At the r²SCAN+rVV10 level, the (1 1 0) surface of Cs₂NaCrF₆ (cesium sodium chromium fluoride) (Fm3̄m) (film thickness 12.2 Å) shows a maximum local spin moment of 2.551 μB. According to r2SCAN, the (0 1 0) surface of Bi₂MnMgS₄Cl₂ (C2/m) (film thickness 7.7 Å) (remark: not the ground state) has a maximum local spin moment of 4.429 μB. At the HSE06 level, a neutral native C interstitial in Ge₅C (P3̄m1) (36-atom simulation cell) shows a maximum local spin moment of 0.003 μB. At the PBEsol level, D03 TbMg₃ shows a maximum local spin moment of 5.669 μB. According to HSE12s, the (10-11) surface of NaMnCl3 (R-3) (10.8 Å film) (remark: doubtful: the result may have an error that comes from the set-up or the analysis) has a maximum local spin moment of 4.654 μB. According to r²SCAN+rVV10, the (1 0 0) surface of Al₂MnWO₈ (aluminum manganese tungsten oxide) (Cmmm) (film thickness 9.3 Å) (remark: doubtful: the cell isn't fully relaxed) has a maximum local spin moment of 3.510 μB. At the HSE06 level, the (1 0 0) surface of Fe-Co-Ni compound FeCo₅Ni₂ (I4/mmm) (film thickness 3.5 Å) shows a maximum local spin moment of 3.462 μB. At the PBEsol level, Ca₂VMnO₇ (calcium vanadium manganese oxide) (Cm) shows a maximum local spin moment of 1.391 μB. According to r²SCAN+rVV10, FeZn₁₄S₆Se₉ (P1) has a maximum local spin moment of 3.376 μB. At the r2SCAN level, CrAuF₆ (chromium gold fluoride) (R3̄) shows a maximum local spin moment of 2.244 μB. At the PBEsol level, a (001)-oriented film of protactinium tetrachloride (PaCl₄) (approx. thickness 8 Å, F instead of the outermost Cl) shows a maximum local spin moment of 0.795 μB. At the r2SCAN level, MgNiO₂ (magnesium nickel oxide) (Pmmm) shows a maximum local spin moment of 1.578 μB. At the MGGAC level, potassium chromium disulfide (KCrS₂) (R3m) shows a maximum local spin moment of 3.069 μB. As measured, KCrS2 (R-3m) has an ordered moment of 3.04 μB (for Cr, powder neutron diffraction). At the B1WC level, neutral antisite Pb on the Te sublattice (site 1 of 2) in CdPb₃SeTe₃ (Pmmm) (32-atom simulation cell) shows a maximum local spin moment of 0.313 μB. According to OFR2, MnSn₄Se₅ (manganese tin selenide) (I4) has a maximum local spin moment of 4.341 μB. At the HSE06 level, Cu₆MnO₈ (copper manganese oxide) (I4/mmm) (remark: doubtful) shows a maximum local spin moment of 3.923 μB. At the vdW-DF-C09 level, La6IrO12 (R-3) shows a maximum local spin moment of 1.475 μB. At the optPBE-vdW level, NpAl3 (Pm-3m) shows a maximum local spin moment of 3.794 μB. When it is measured, the ordered moment is 1.2 μB (AuCu3 type, for Np, neutron diffraction or Mössbauer). According to r²SCAN+rVV10, BaCu₃O₄ (barium copper oxide) (Cmmm) has a maximum local spin moment of 0.568 μB. At the HSEsol level, the (101̄0) surface of Eu₂PBr (R3̄m) (film thickness 6.1 Å) shows a maximum local spin moment of 6.936 μB. According to r2SCAN, Rb₂MnHgCl₆ (rubidium manganese mercury chloride) (I4/mmm) (remark: not the ground state) has a maximum local spin moment of 4.504 μB. At the r2SCAN level, Na₂ZnFeF₆ (sodium zinc iron fluoride) (Amm2) shows a maximum local spin moment of 3.702 μB. According to HISS, the (112̄0) surface of KLiRhF₆ (potassium lithium rhodium fluoride) (P312) (film thickness 10.5 Å) has a maximum local spin moment of 0.714 μB. At the mBEEF level, Na substituting for Zn in rock-salt ZnO (Fm-3m) (1 in 27) shows a maximum local spin moment of 0.040 μB. According to PBEsol, the (112̄0) surface of potassium hexafluoroosmate(V) (KOsF₆) (R3̄) (film thickness 3.8 Å) has a maximum local spin moment of 2.076 μB. At the r2SCAN level, a neutral H vacancy in NaCaIrH6 (F-43m) (72-atom cell) (remark: doubtful) shows a maximum local spin moment of 0.124 μB. According to PBEsol, a (110)-oriented film of Rb₂MnCu₂Te₄ (rubidium manganese copper telluride) (roughly 8 angstroms thick, using the ordered phase's crystallographic axes, outermost tellurium atoms replaced by selenium) has a maximum local spin moment of 3.023 μB. According to r2SCAN, the (101) surface of K2RuCl4Br2 (I4/mmm) (11.4 Å film) has a maximum local spin moment of 1.472 μB. According to HSE06, MnFeSnF₆ (manganese iron tin fluoride) (C2) has a maximum local spin moment of 4.454 μB. At the PBEsol level, the (110) surface of Hf3MnIr2 (P4/mmm) (4.6 Å film) shows a maximum local spin moment of 2.171 μB. At the HSE12s level, Tl substituting for Pb in Pb2FeNbO6 (I4/mmm) (1 in 6) (remark: not the ground state) shows a maximum local spin moment of 4.283 μB. According to PBEsol, the (0 0 1) surface of europium orthovanadate (EuVO₄) (I4₁/a) (film thickness 11.3 Å) has a maximum local spin moment of 6.085 μB.